DFT results

| crystal | case | functional | remark | passivation reaction energy (negative if exothermic) exchanging atoms with O2 molecules and N2 molecules (Fermi level at mid-gap of GaN) [eV] |
|---|---|---|---|---|
| O_N substitutional at a three-Ga-backed N dangling-bond site near a Si₃N₄/polar-face GaN interface | 1.1 Å inside GaN from interface 2, Si₃N₄/GaN on the (000-1) N face | HISS | one site in one model; not checked against measurements | -4.37 |